Simulation summary

* In-Zn-O in the amorphous phase (In:Zn at. ratio 2:1), O atom (bonded to 2 In and 2 Zn; 3.64 Å from the defect) at an O vacancy (charge 0; the missing O was bonded to 3 In and 1 Zn; nearest metals In at 1.7 Å, Zn at 1.8 Å, In at 2.2 Å, In at 3.0 Å and In at 3.3 Å): DFT-r2SCAN (remark: not checked against measurements; a learned potential made the glass; it may ionize in a larger cell; with the core hole its sign may differ) initial-state O 1s core-level binding energy shift relative to the O average in the defect-free film -0.02 eV, change in the atom's initial-state O 1s binding energy on introducing the defect -0.10 eV
* MgO [Fm-3m], P on O's site, charge 0, spin 1/2, about D3d symmetry, nucleus: Mg with 5 O at 1.95 to 2.18 Å and 1 P at 2.31 Å, 2.31 Å from the atom with the most spin, mean of 6 alike: DFT-HSE06 ²⁵Mg quadrupolar coupling constant CQ -11.7 MHz, quadrupole asymmetry parameter 0.03, N↑ − N↓ in the atom's Voronoi cell 0.026 electrons, PAW-sphere s spin population of the atom 0.002 electrons, p-orbital spin population in the atom's PAW sphere 0.003 electrons, d-projected spin magnetization within the atom's PAW sphere 0.002 electrons
* beta-Ga2O3 [C2/m], interstitial Ga, charge +2, spin 1/2, about Cs symmetry, nucleus: O with 4 Ga at 1.90 to 2.12 Å, 1.9 Å from the atom with the most spin, mean of 2 alike: r2SCAN on HSE06 geometries (remark: this charge is never the stable one; in a test radical the isotropic part was over 25% off the all-electron value) Fermi contact hyperfine coupling a_iso of ¹⁷O -76.8 MHz, electron–nuclear dipolar coupling constant T for ¹⁷O (A∥ = A_iso + 2T) -9.56 MHz
* S substituting for Si at the coincidence interface of C54 TiSi2(001) with Ru(0001), most stable site, one solute atom per 0.79 nm², matched at 1:3 surface cells, rotated by 29.9°, Ru strained by 2% and 1.4%, with a the shortest axis and c the longest: DFT-r2SCAN (remark: an idealized interface, with no sites tried inside the Ru) d_min(S-Ti) at the S solute 2.43 angstrom, d_min(S-Si) at the S solute 2.57 angstrom, q_Bader of the S solute -1.17 e, Voronoi volume VV of solute S 14.4 Å³
* pristine (10-10)-oriented slab of wurtzite-phase ZnO, surface O atom (bonded to 3 Zn, and to Hf of the adsorbate; 0.1 Å below the adsorbate-free surface's top heavy atom) beside the adsorbed product of the step Hf(NMe2)4 → Hf(NMe2)3* + NMe2*, coverage 0.75 per nm²: PBEsol ΔSCF on r2SCAN+rVV10 geometries (remark: its lab check passed, but had no case like this; the product may have lower forms) O 1s BE (vs. E_vac of the adsorbate-free surface, one-point calibration to experiment) 535.52 eV, binding energy offset of the oxygen 1s photoemission peak from the substrate's own peak -0.10 eV
* monoclinic ZrO2(010) sandwiched between TiN(001) electrodes with an excess of 5.5 O atoms/nm², O atom (bonded to 1 Ti at 1.98 Å and 2 Zr at 2.08 to 2.17 Å; 0.9 Å from the defect's centre; 2.0 Å into the monoclinic ZrO2(010) from the electrode's outer plane) at an O vacancy (2.0 Å into the monoclinic ZrO2(010) from the electrode's outer plane) in a stack: PBEsol ΔSCF on r2SCAN geometries (remark: atoms' shifts narrowly missed their lab check; one small model of the interface; includes a wider rearrangement of the stack; atoms move off their sites; the defect has rebonded away from its first site; the oxide's binding energies are probably too high) O 1s core-level binding energy referenced to EF and calibrated against one experimental peak 530.37 eV
* breaking of the Si–C bond in Si(OH)2F-CH2SiH3 (model cluster for SiC or SiCO) by aqueous HF, 3 further explicit waters, etchant at 1 mol/L, a second alternative to the lowest path found, associative path: LC-ωPBE-D3(BJ)/SMD//B3LYP-D4 (remark: this method missed its lab check) effective activation Gibbs energy at 25 °C (maximum rise above the lowest preceding minimum, reactants included) 156.3 kJ mol⁻¹
* transition state of the gas-phase ligand exchange Rh(C2H4)2(acac) + Al(CH3)3 → Rh(C2H4)2(CH3) + Al(acac)(CH3)2, singlet path, step 2 of 2; acac: acetylacetonate: ωB97X-D3(BJ) Al–O separation for the bond created by the reaction 1.87 angstrom, Mayer bond index of the Al-O bond that the reaction creates 0.78
* short-circuited RuAl(001)/Al0.67Sc0.33N(0001)/RuAl(001) capacitor with a wurtzite film and Ru-terminated electrodes, 8 cation planes thick, ordered alloy with zigzag chains of the rarer cation, CsCl-type RuAl strained to fit the film, abrupt single-domain model: PBEsol with a finer k-mesh on r2SCAN+rVV10 geometries (remark: the same calculation in r2SCAN+rVV10 missed its lab check; the electrode is strained by up to 5.5%; includes any change in the interface's bonding) n-type SBH difference between polarization states (away from minus toward the electrode) 0.56 eV
* gaseous RhCp(PH3), name: (cyclopentadienyl)(phosphine)rhodium: binary-encounter-Bethe (BEB) theory on Hartree-Fock orbitals with an ωB97M-V threshold (remark: not checked against measurements; Hartree-Fock's electronic state may differ from DFT's; a ground state's spin is unsure) electron-impact ionisation rate coefficient for Maxwellian electrons at kT = 2 eV 1.5e-15 m³/s, electron-impact ionisation rate coefficient for Maxwellian electrons at kT = 3 eV 8e-15 m³/s, electron-impact ionisation rate coefficient for Maxwellian electrons at kT = 5 eV 3.8e-14 m³/s, electron-impact ionisation rate coefficient for Maxwellian electrons at kT = 10 eV 1.7e-13 m³/s
* HfCuSi [Pnma], r2SCAN structure, axes b < a < c: r2SCAN+SOC + Boltzmann transport with a constant mean free path (remark: the same calculation in r2SCAN missed its lab check) effective carrier density derived from the magnitude of the averaged Hall coefficient at 295 K 2.23 ×10²² cm⁻³, ratio of Hall mobility to mean free path (in nm) at 295 K 1.49 cm²/(V s)
* gas-phase dissociation LaCl2(OiPr) → LaCl2 + OiPr: B2GP-PLYP-D3(BJ)//ωB97X-D3(BJ) (remark: not checked against measurements) bond cleavage energy at 0 K 5.05 eV
* amorphous Si3N4 with 4.3 NH2 and 4.3 NH per nm², reaction N-H* + MoCl5 → N-MoCl4* + HCl at a full inhibitor layer of acetylacetone (enol) (bound by Hacac + NH2* → C5H7O2* + NH3; 3.4 per nm²), 1.16 nm² cell, gas at 10 Pa: transition-state theory on HSE06-D3(BJ)//r2SCAN+rVV10 (remark: not checked against measurements; from a constrained structure, not a true saddle; its edge-sharing tetrahedra may be unusually reactive; one patch of a glass that a learned potential made; the slab has a lower form; with estimated vibrations) log10(k/s⁻¹) from the adsorbed state at 400 °C -35.0
* a-InGaZnO4 (cooling rate 3 K/ps), O atom (bonded to 1 In, 1 Ga and 2 Zn at 1.84 to 2.20 Å), defect-free, quenched sample 5: LAK on r2SCAN geometries (remark: such values missed their lab check; a learned potential made the glass) oxygen-17 quadrupolar coupling C_Q -1.99 MHz
* InF3 (01-12) surface, reaction In* + 3 F* + 3 Sn(acac)2(g) → In vacancy + In(acac)3(g) + 3 SnF(acac)(g) at a top In atom (originally bonded to 6 F), 1.17 nm² cell: ωB97M-V//r2SCAN+rVV10 (remark: r2SCAN+rVV10 missed its lab check on which materials etch) overall reaction energy, normalized per atom removed 2.64 eV
* reaction Ti(CH3)* → Ti* + CH3* on Al-terminated Al3Ti(110): harmonic transition-state theory on optB88-vdW//rev-vdW-DF2 (remark: the same calculation in rev-vdW-DF2 missed its lab check on barriers) lg(k_fwd/s⁻¹) at 200 °C 3.3, lg(k_fwd/s⁻¹) at 300 °C 5.1, lg(k_fwd/s⁻¹) at 400 °C 6.3, log10 of the backward rate constant in site⁻¹ s⁻¹ at 300 °C and unit coverages 8.9
* amorphous In-Ga-Zn-O (In:Ga:Zn = 1:1:2), Zn atom (neighbours O at 1.89, 1.89 and 1.98 Å; nearest metal Zn at 2.65 Å; 4.63 Å from the defect) at an O vacancy holding one H (charge 0; as H on metal; the missing O was bonded to 1 In, 1 Ga and 2 Zn; nearest metals Zn at 1.9 Å, Ga at 2.0 Å, In at 2.1 Å, Zn at 2.3 Å and Zn at 3.4 Å): DFT-r2SCAN (remark: a learned potential made the glass; it may ionize in a larger cell; this form is never the stable one in HSE06) integrated s spin density within the atom's PAW sphere 0.017 electrons, p-orbital spin population in the atom's PAW sphere 0.026 electrons, local d spin magnetization in the PAW sphere 0.013 electrons
* amorphous In-Ga-Zn oxide (In:Ga:Zn = 3:1:1), O atom (bonded to 3 In and 1 Zn; 3.03 Å from the defect) at an O vacancy holding one H (charge -1; as H on metal; the missing O was bonded to 3 In; nearest metals In at 1.8 Å, In at 2.0 Å, In at 2.5 Å, Zn at 2.6 Å and In at 3.6 Å): HSE06 on r2SCAN geometries (remark: such values missed their lab check; a learned potential made the glass; metals trap two of the electrons, and in HSE06 such forms are almost never as stable as charge +1) oxygen-17 quadrupolar coupling C_Q 2.20 MHz
* amorphous In-Ga-Zn-O (In:Ga:Zn = 1:1:4), In atom (with a share of the trapped electrons; neighbours O at 2.07, 2.09 and 2.27 Å; nearest metal Zn at 2.45 Å; 4.27 Å from the defect) at interstitial H (charge -1; as a hydroxyl; nearest metals Ga at 2.5 Å, Zn at 2.6 Å, Zn at 2.6 Å, In at 2.6 Å and Zn at 2.7 Å): LAK ΔSCF on r2SCAN geometries (remark: not checked against measurements; a learned potential made the glass; it may ionize in a larger cell; metals trap two of the electrons, and in HSE06 such forms are almost never as stable as charge +1; without the cell's charged background, about 0.2 eV higher per unit of positive charge) XPS chemical shift ΔEb of the In 3d level relative to its mean in the defect-free film -0.80 eV
* the gas-phase ion-pair formation e⁻ + Te(iPr) → Te⁻ + iPr⁺ + e⁻: CCSD(T)//ωB97X-D3(BJ) (remark: not checked against measurements; a structure keeps a stray imaginary mode) thermochemical threshold at 0 K 7.60 eV
* h-BN-like GaN with 16.7% Y substitution on the cation sublattice, layers constrained to be planar, stress-free, one quasi-random Ga40Y8N48 cell: DFT-PBEsol (remark: the same calculation in HSE06 missed its lab check) calculated electronic band gap (counting any defect levels) 1.16 eV
* W-doped (11-21)[1-100] symmetric tilt GB in hcp Ru, one solute atom per 0.84 nm²: DFT-PBEsol (remark: only its sign in r2SCAN was checked against measurements) change in Griffith work of interfacial separation per solute atom (Rice-Wang, negative if embrittling), solute at the energetically preferred site on either fracture surface -0.15 eV
* amorphous Ga-Zn oxide (Ga:Zn = 5:1), O atom (neighbours Ga at 1.81 Å (which has 4 O), Zn at 1.90 Å (4 O), Zn at 1.97 Å (5 O); 2.46 Å from the defect) at an O vacancy holding two H (charge +1; as unbonded H and H on metal; the missing O was bonded to 3 Ga; nearest metals Ga at 1.7 Å, Ga at 2.1 Å, Ga at 2.5 Å, Ga at 3.0 Å and Ga at 3.4 Å): LAK on r2SCAN geometries (remark: a learned potential made the glass; this form is never the stable one in HSE06) ¹⁷O Fermi contact term -24.0 MHz, smallest-magnitude principal value of the ¹⁷O hyperfine tensor -13.0 MHz, ¹⁷O hyperfine coupling Ayy (intermediate-magnitude principal value) -13.4 MHz, largest-magnitude principal component of the oxygen-17 hyperfine interaction -45.5 MHz
* reaction MoCp(CO)2* → Mo(CO)2* + (Cp)* on Mo(110): optB88-vdW//rev-vdW-DF2 (remark: the same calculation in rev-vdW-DF2 missed its lab check; a much lower path may exist; DFT didn't follow the whole path) Ea from the adsorbed reactant 1.77 eV